Relaxed structures from a DFT study of Ir on Si's site at the 90° Shockley partial in Si (Fd-3m)

They can include metastable forms and reference structures, such as a clean host or a free molecule. Learned potentials proposed many of the starting structures, and made any amorphous part.

The defect in the dipole's cell (IrSi575, charge -1), relaxed in r2SCAN:
576
Lattice="18.8602 -18.9094 0.0129 21.0645 18.9094 -0.0214 0 0 15.3992" pbc="T T T"
Si 19.635 -16.151 0.033
Si 21.824 -15.352 0.028
Si 15.064 -13 0.029
Si 21.734 -12.995 0.018
Si 17.287 -12.205 0.026
Si 23.918 -12.169 0.011
Si 10.55 -9.874 0.026
Si 17.262 -9.838 0.017
Si 23.891 -9.83 0.003
Si 12.785 -9.055 0.006
Si 19.488 -9.052 0.012
Si 19.523 -6.69 0.009
Si 8.257 -5.888 0.017
Si 15.071 -5.894 0.007
Si 21.752 -5.9 0.002
Si 34.738 -3.562 0.043
Si 8.182 -3.514 0.005
Si 15.172 -3.527 0.003
Si 21.864 -3.54 0
Si 3.671 -2.761 0.03
Si 17.447 -2.752 0.001
Si 17.751 -0.402 0.009
Si 20.273 2.75 0.003
Si 7.34 2.789 0.005
Si 13.748 2.897 0.013
Si 22.527 3.538 0.006
Si 36.208 3.543 0.021
Si 15.957 3.611 0.003
Si 29.392 5.757 0.046
Si 16.016 5.947 0.004
Si 22.626 5.898 0.004
Si 31.616 6.633 0.019
Si 18.227 6.718 0
Si 24.875 6.665 0.012
Si 24.896 9.034 0.007
Si 18.242 9.066 0.005
Si 13.843 9.833 0.009
Si 27.133 9.815 0.022
Si 20.452 9.853 0.001
Si 13.81 12.166 0.03
Si 20.412 12.21 0.004
Si 27.102 12.194 0.008
Si 15.985 12.995 0.01
Si 22.624 12.994 0.003
Si 22.525 15.353 0.007
Si 18.055 16.153 0.016
Si 3.34 -0.401 0.095
Si 36.549 -0.405 0.066
Si 34.261 0.344 0.125
Si 1.073 0.395 0.054
Si 7.628 0.426 0.078
Si 33.991 2.716 0.051
Si 29.409 3.331 0.117
Si 30.632 -0.628 0.206
Si 13.352 0.615 0.261
Si 11.138 0.617 1.256
Si 11.719 -3.426 1.808
Si 10.581 2.868 1.759
Si 18.422 -12.986 1.947
Si 25.024 -12.961 1.923
Si 20.63 -12.196 1.941
Si 13.897 -9.861 1.938
Si 20.601 -9.839 1.934
Si 27.184 -9.82 1.899
Si 16.135 -9.059 1.944
Si 29.4 -9.092 1.916
Si 22.809 -9.038 1.93
Si 29.388 -6.773 1.917
Si 16.17 -6.682 1.942
Si 22.845 -6.686 1.925
Si 9.434 -6.643 1.936
Si 18.418 -5.903 1.935
Si 25.062 -5.9 1.911
Si 11.686 -5.826 1.874
Si 18.527 -3.539 1.935
Si 25.171 -3.546 1.905
Si 27.388 -2.752 1.923
Si 14.058 -2.7 1.907
Si 20.78 -2.748 1.922
Si 21.074 -0.398 1.907
Si 28.01 -0.436 1.921
Si 23.356 0.38 1.855
Si 37.682 0.406 1.943
Si 23.651 2.731 1.912
Si 4.074 2.759 1.942
Si 16.973 2.759 1.931
Si 19.201 3.55 1.928
Si 25.955 3.461 1.912
Si 6.226 3.606 1.909
Si 12.715 3.733 1.917
Si 26.007 5.842 1.92
Si 32.729 5.798 1.942
Si 19.3 5.906 1.925
Si 12.736 6.041 1.924
Si 21.527 6.697 1.925
Si 8.341 6.767 1.859
Si 14.948 6.75 1.927
Si 28.275 9.003 1.941
Si 14.946 9.081 1.934
Si 21.555 9.057 1.926
Si 23.782 9.841 1.928
Si 17.144 9.865 1.925
Si 17.098 12.212 1.927
Si 23.751 12.207 1.929
Si 19.294 13 1.926
Si 25.976 13.002 1.932
Si 19.188 15.351 1.926
Si 21.379 16.146 1.926
Si 21.058 18.504 1.94
Si 16.315 -16.14 1.961
Si 18.518 -15.344 1.958
Si 13.899 -12.252 1.953
Si 9.433 -9.049 1.951
Si 31.567 -5.972 1.972
Si 31.518 -3.638 1.992
Si 4.828 -3.539 1.957
Si 7.052 -2.709 1.962
Si 33.633 -2.721 1.957
Si 14.534 -0.371 2.007
Si 32.938 -0.42 2.007
Si 4.473 0.412 2.013
Si 16.753 0.404 1.955
Si 30.506 2.32 2.049
Si 32.723 3.39 1.959
Si 28.273 6.595 1.963
Si 6.787 -0.342 2.114
Ir 30.404 -0.02 2.351
Si 11.235 -0.341 3.465
Si 26.644 0.324 3.704
Si 9.47 3.684 3.695
Si 26.096 -9.054 3.831
Si 26.108 -6.722 3.837
Si 12.793 -6.633 3.829
Si 28.322 -6.001 3.84
Si 21.753 -5.898 3.847
Si 28.345 -3.686 3.832
Si 21.868 -3.543 3.839
Si 24.1 -2.755 3.826
Si 10.658 -2.649 3.756
Si 24.387 -0.41 3.786
Si 36.591 -0.399 3.843
Si 34.31 0.376 3.78
Si 13.689 2.785 3.823
Si 20.285 2.75 3.846
Si 22.541 3.534 3.833
Si 15.994 5.912 3.849
Si 22.638 5.899 3.841
Si 9.452 6.009 3.76
Si 18.209 6.697 3.847
Si 24.889 6.669 3.837
Si 11.644 6.778 3.845
Si 18.232 9.049 3.844
Si 24.914 9.048 3.845
Si 11.637 9.099 3.846
Si 20.443 9.842 3.85
Si 20.403 12.2 3.849
Si 15.996 13.003 3.847
Si 22.507 15.343 3.849
Si 18.08 16.157 3.846
Si 19.644 -16.144 3.882
Si 21.831 -15.341 3.878
Si 15.073 -13.001 3.873
Si 21.736 -12.989 3.866
Si 17.293 -12.205 3.871
Si 23.929 -12.188 3.857
Si 10.549 -9.879 3.873
Si 17.268 -9.842 3.863
Si 23.897 -9.843 3.851
Si 19.492 -9.054 3.858
Si 12.776 -9.033 3.854
Si 19.528 -6.694 3.853
Si 15.055 -5.868 3.864
Si 8.32 -5.808 3.869
Si 34.764 -3.554 3.853
Si 15.13 -3.491 3.868
Si 8.307 -3.392 3.859
Si 3.646 -2.768 3.872
Si 17.425 -2.74 3.86
Si 30.44 -2.706 3.885
Si 3.323 -0.407 3.881
Si 17.734 -0.391 3.913
Si 1.087 0.404 3.863
Si 13.434 0.427 3.899
Si 20.008 0.398 3.859
Si 27.043 2.657 3.861
Si 34 2.732 3.857
Si 7.296 2.892 3.859
Si 29.399 3.299 3.92
Si 36.218 3.546 3.863
Si 15.906 3.559 3.85
Si 29.387 5.74 3.895
Si 31.611 6.626 3.865
Si 27.156 9.845 3.854
Si 13.846 9.85 3.858
Si 13.818 12.182 3.872
Si 27.146 12.241 3.85
Si 22.613 12.985 3.85
Si 7.701 0.601 4.129
Si 29.913 -0.402 4.625
Si 9.906 0.606 5.128
Si 27.705 -0.581 5.562
Si 10.448 2.851 5.627
Si 27.199 -9.82 5.75
Si 11.708 -3.434 5.742
Si 27.313 -2.871 5.748
Si 23.342 0.396 5.727
Si 12.662 3.585 5.75
Si 8.359 6.754 5.709
Si 16.306 -16.147 5.811
Si 18.512 -15.352 5.809
Si 18.417 -12.993 5.799
Si 25.026 -12.942 5.795
Si 13.941 -12.205 5.797
Si 20.625 -12.204 5.793
Si 13.916 -9.83 5.779
Si 20.591 -9.848 5.786
Si 9.429 -9.053 5.795
Si 22.799 -9.054 5.775
Si 29.403 -9.05 5.78
Si 16.152 -9.045 5.786
Si 9.431 -6.651 5.792
Si 16.183 -6.677 5.778
Si 22.823 -6.707 5.774
Si 29.401 -6.725 5.781
Si 18.429 -5.901 5.776
Si 25.033 -5.933 5.763
Si 31.583 -5.918 5.793
Si 11.679 -5.833 5.767
Si 4.812 -3.556 5.786
Si 25.106 -3.597 5.763
Si 31.552 -3.57 5.788
Si 18.54 -3.542 5.771
Si 33.709 -2.764 5.794
Si 7.022 -2.711 5.776
Si 14.019 -2.694 5.816
Si 20.793 -2.746 5.763
Si 21.093 -0.398 5.767
Si 33.451 -0.401 5.789
Si 4.312 0.406 5.833
Si 16.598 0.41 5.838
Si 37.711 0.404 5.759
Si 23.623 2.747 5.765
Si 4.079 2.773 5.79
Si 16.962 2.752 5.776
Si 19.198 3.542 5.767
Si 25.903 3.505 5.753
Si 32.861 3.507 5.811
Si 6.236 3.631 5.803
Si 12.706 5.931 5.753
Si 19.299 5.903 5.769
Si 25.987 5.873 5.769
Si 32.785 5.879 5.791
Si 28.249 6.625 5.785
Si 14.915 6.708 5.77
Si 21.53 6.687 5.767
Si 21.555 9.048 5.77
Si 28.265 9.021 5.78
Si 14.931 9.051 5.775
Si 17.137 9.837 5.765
Si 23.783 9.828 5.77
Si 17.103 12.183 5.757
Si 23.746 12.195 5.771
Si 19.296 12.993 5.773
Si 25.969 12.988 5.772
Si 19.197 15.349 5.769
Si 21.39 16.147 5.776
Si 21.107 18.513 5.776
Si 6.522 -0.375 5.888
Si 14.273 -0.333 5.943
Si 30.645 2.656 5.902
Si 31.276 0.363 6.296
Si 9.809 -0.374 7.315
Si 26.728 0.34 7.532
Si 10.404 -2.682 7.6
Si 24.43 -0.404 7.632
Si 9.465 3.675 7.586
Si 9.443 5.999 7.635
Si 19.644 -16.148 7.734
Si 21.831 -15.347 7.728
Si 15.073 -12.994 7.727
Si 21.74 -12.989 7.718
Si 17.294 -12.2 7.725
Si 23.925 -12.16 7.711
Si 10.548 -9.866 7.725
Si 17.264 -9.834 7.716
Si 23.901 -9.817 7.703
Si 12.784 -9.051 7.704
Si 19.489 -9.049 7.711
Si 26.108 -9.034 7.676
Si 12.814 -6.666 7.679
Si 19.52 -6.689 7.707
Si 26.13 -6.694 7.686
Si 8.255 -5.886 7.715
Si 15.071 -5.893 7.705
Si 21.747 -5.898 7.699
Si 28.342 -5.923 7.703
Si 28.392 -3.577 7.705
Si 34.802 -3.626 7.69
Si 8.179 -3.512 7.704
Si 15.172 -3.526 7.701
Si 21.854 -3.539 7.696
Si 3.672 -2.763 7.728
Si 17.448 -2.751 7.697
Si 24.086 -2.75 7.681
Si 17.755 -0.402 7.703
Si 36.729 -0.405 7.713
Si 19.999 0.4 7.678
Si 34.521 0.372 7.694
Si 27.022 2.694 7.666
Si 34.02 2.709 7.741
Si 7.339 2.79 7.704
Si 20.271 2.752 7.696
Si 13.75 2.895 7.71
Si 29.335 3.431 7.738
Si 22.525 3.539 7.691
Si 15.96 3.608 7.697
Si 36.228 3.552 7.727
Si 29.362 5.825 7.72
Si 16.019 5.945 7.693
Si 22.624 5.899 7.697
Si 31.609 6.642 7.71
Si 11.648 6.743 7.672
Si 18.229 6.718 7.695
Si 24.872 6.667 7.697
Si 24.894 9.036 7.701
Si 11.644 9.066 7.673
Si 18.244 9.067 7.694
Si 13.842 9.85 7.692
Si 20.456 9.849 7.696
Si 27.132 9.815 7.707
Si 13.813 12.191 7.704
Si 20.415 12.206 7.697
Si 27.1 12.194 7.702
Si 16.015 12.951 7.685
Si 22.626 12.991 7.699
Si 22.526 15.35 7.701
Si 18.099 16.139 7.7
Si 30.603 -2.827 7.801
Si 3.349 -0.401 7.797
Si 1.088 0.398 7.758
Si 7.622 0.425 7.78
Si 13.356 0.613 7.96
Si 31.168 -0.615 8.429
Si 11.14 0.615 8.953
Si 11.72 -3.423 9.508
Si 33.345 -0.608 9.457
Si 10.582 2.867 9.457
Si 18.424 -12.988 9.647
Si 25.023 -12.963 9.622
Si 13.896 -12.255 9.649
Si 20.63 -12.198 9.641
Si 13.892 -9.862 9.637
Si 20.597 -9.841 9.632
Si 27.185 -9.824 9.596
Si 16.132 -9.061 9.643
Si 29.403 -9.101 9.609
Si 9.43 -9.041 9.649
Si 22.805 -9.042 9.629
Si 29.397 -6.783 9.607
Si 16.167 -6.684 9.641
Si 22.832 -6.692 9.623
Si 9.433 -6.637 9.636
Si 18.413 -5.904 9.633
Si 25.046 -5.91 9.61
Si 11.686 -5.822 9.573
Si 25.133 -3.558 9.607
Si 18.519 -3.54 9.634
Si 33.751 -2.903 9.641
Si 27.347 -2.788 9.627
Si 14.061 -2.697 9.607
Si 20.769 -2.748 9.619
Si 21.046 -0.395 9.61
Si 27.572 -0.428 9.556
Si 23.312 0.394 9.562
Si 23.623 2.742 9.614
Si 4.073 2.757 9.644
Si 16.977 2.761 9.629
Si 32.732 3.382 9.65
Si 25.915 3.491 9.613
Si 6.225 3.604 9.609
Si 19.205 3.551 9.628
Si 12.717 3.73 9.614
Si 32.719 5.799 9.634
Si 19.301 5.91 9.625
Si 25.99 5.866 9.622
Si 12.738 6.037 9.619
Si 14.952 6.745 9.615
Si 21.53 6.695 9.626
Si 8.341 6.763 9.556
Si 28.265 9.029 9.639
Si 14.952 9.073 9.613
Si 21.554 9.056 9.628
Si 23.783 9.838 9.629
Si 17.152 9.853 9.623
Si 17.112 12.195 9.624
Si 23.749 12.205 9.631
Si 19.305 12.99 9.625
Si 25.976 12.997 9.633
Si 19.203 15.34 9.625
Si 21.39 16.142 9.628
Si 16.326 -16.144 9.664
Si 18.526 -15.345 9.66
Si 31.592 -6.025 9.683
Si 31.58 -3.707 9.712
Si 4.824 -3.543 9.659
Si 7.049 -2.71 9.664
Si 14.541 -0.369 9.706
Si 4.463 0.408 9.725
Si 16.764 0.405 9.655
Si 37.715 0.405 9.66
Si 30.375 2.653 9.724
Si 28.25 6.634 9.655
Si 21.081 18.502 9.654
Si 6.781 -0.343 9.818
Si 29.754 0.354 9.96
Si 11.238 -0.341 11.164
Si 9.47 3.678 11.393
Si 23.886 -9.857 11.55
Si 26.084 -9.078 11.528
Si 26.084 -6.751 11.532
Si 12.793 -6.63 11.529
Si 28.298 -6.056 11.526
Si 21.743 -5.904 11.546
Si 28.314 -3.751 11.525
Si 21.846 -3.548 11.54
Si 24.07 -2.758 11.529
Si 10.658 -2.648 11.456
Si 24.298 -0.403 11.519
Si 36.567 -0.414 11.531
Si 34.268 0.336 11.461
Si 26.516 0.366 11.476
Si 13.691 2.786 11.523
Si 22.538 3.536 11.549
Si 15.908 3.561 11.549
Si 15.994 5.915 11.546
Si 22.636 5.901 11.55
Si 9.451 6.002 11.457
Si 11.644 6.767 11.541
Si 11.638 9.084 11.54
Si 19.64 -16.15 11.588
Si 21.827 -15.348 11.58
Si 15.063 -13.011 11.57
Si 21.73 -12.997 11.567
Si 17.286 -12.214 11.569
Si 23.922 -12.2 11.556
Si 10.547 -9.871 11.57
Si 17.262 -9.849 11.562
Si 19.486 -9.06 11.557
Si 12.776 -9.03 11.553
Si 19.52 -6.699 11.553
Si 15.055 -5.867 11.565
Si 8.32 -5.807 11.571
Si 34.812 -3.613 11.592
Si 15.131 -3.489 11.569
Si 8.306 -3.391 11.56
Si 30.454 -2.9 11.626
Si 3.643 -2.772 11.578
Si 17.426 -2.738 11.563
Si 3.309 -0.411 11.599
Si 17.736 -0.388 11.622
Si 1.065 0.396 11.596
Si 13.438 0.428 11.598
Si 20.012 0.399 11.577
Si 26.986 2.697 11.572
Si 33.985 2.705 11.553
Si 20.283 2.752 11.553
Si 7.296 2.888 11.559
Si 36.208 3.532 11.555
Si 29.353 5.83 11.61
Si 31.608 6.635 11.565
Si 18.21 6.699 11.551
Si 24.886 6.673 11.553
Si 18.23 9.053 11.553
Si 24.912 9.051 11.552
Si 13.86 9.799 11.552
Si 20.442 9.842 11.554
Si 27.154 9.845 11.566
Si 13.847 12.114 11.566
Si 20.401 12.199 11.558
Si 27.145 12.241 11.556
Si 16.016 12.956 11.563
Si 22.611 12.984 11.556
Si 22.503 15.342 11.559
Si 18.101 16.146 11.552
Si 29.314 3.441 11.661
Si 7.702 0.598 11.83
Si 29.857 -0.659 12.087
Si 9.909 0.606 12.826
Si 27.705 -0.63 13.216
Si 10.448 2.85 13.327
Si 27.189 -9.838 13.447
Si 11.71 -3.434 13.442
Si 27.286 -2.915 13.431
Si 12.662 3.585 13.45
Si 8.355 6.74 13.407
Si 16.285 -16.157 13.512
Si 18.497 -15.363 13.507
Si 18.406 -13.003 13.499
Si 25.02 -12.95 13.494
Si 13.939 -12.207 13.495
Si 20.616 -12.213 13.492
Si 20.583 -9.856 13.485
Si 13.915 -9.831 13.477
Si 9.43 -9.054 13.499
Si 22.79 -9.065 13.474
Si 29.396 -9.08 13.475
Si 16.15 -9.046 13.486
Si 29.388 -6.763 13.471
Si 9.432 -6.651 13.492
Si 16.183 -6.679 13.479
Si 22.811 -6.718 13.471
Si 31.599 -6.044 13.487
Si 18.428 -5.902 13.479
Si 25.02 -5.95 13.458
Si 11.68 -5.833 13.468
Si 31.573 -3.735 13.474
Si 4.812 -3.557 13.49
Si 25.078 -3.614 13.455
Si 18.538 -3.542 13.475
Si 33.679 -2.797 13.486
Si 7.022 -2.712 13.478
Si 14.019 -2.693 13.517
Si 20.79 -2.747 13.473
Si 21.096 -0.399 13.495
Si 33.392 -0.436 13.49
Si 4.314 0.403 13.537
Si 16.597 0.413 13.543
Si 23.35 0.393 13.492
Si 37.604 0.383 13.503
Si 23.624 2.745 13.484
Si 4.077 2.768 13.491
Si 16.96 2.757 13.479
Si 19.197 3.543 13.474
Si 25.904 3.502 13.5
Si 32.853 3.509 13.504
Si 6.234 3.625 13.503
Si 12.705 5.931 13.455
Si 19.298 5.904 13.475
Si 25.988 5.872 13.489
Si 32.783 5.881 13.488
Si 28.249 6.629 13.535
Si 14.918 6.699 13.475
Si 21.528 6.688 13.475
Si 14.934 9.038 13.486
Si 21.553 9.049 13.476
Si 28.265 9.024 13.501
Si 17.135 9.838 13.483
Si 23.781 9.829 13.478
Si 17.098 12.187 13.495
Si 23.745 12.195 13.476
Si 19.289 12.998 13.483
Si 25.969 12.987 13.478
Si 19.187 15.356 13.493
Si 21.38 16.148 13.489
Si 21.04 18.507 13.5
Si 6.524 -0.377 13.591
Si 14.272 -0.331 13.645
Si 31.189 0.395 13.615
Si 30.617 2.707 13.556
Si 9.813 -0.374 15.013
Si 10.406 -2.683 15.3
Si 26.909 0.274 15.325
Si 9.465 3.675 15.286
Si 9.441 5.998 15.337
Si 26.096 -9.056 15.374
Si 12.815 -6.668 15.379
Si 26.108 -6.722 15.382
Si 28.318 -5.979 15.393
Si 28.331 -3.651 15.391
Si 30.543 -2.943 15.384
Si 24.1 -2.752 15.388
Si 24.535 -0.42 15.355
Si 19.995 0.399 15.392
Si 27.084 2.648 15.373
Si 11.646 6.743 15.375
Si 11.639 9.065 15.379
